First-principles data

CdI2-type PdTe₂, under biaxial strain of -0.8% in the (0001) plane
functional: GGA-PBEsol
lattice constant a: 4.009 Å
lattice constant c: 5.111 Å
density: 8.442 g/cm³
mean distance to the nearest neighbour: 2.691 Å
shortest distance from Te to its first shell of neighbours: 2.691 Å
longest distance from Te to its first shell of neighbours: 2.691 Å
experiment: unstrained PdTe2 (CdI2 type, P-3m1): a = 4.036, c = 5.13 Å (polycrystal), density = 8.29 g/cm³ (polycrystal)